Computed values

formula, symmetry, method, remark, hole mass (harmonic mean over directions) [m_e]
SrPbTi2O6, "P4/mmm, #123", LDA, doubtful, 1.418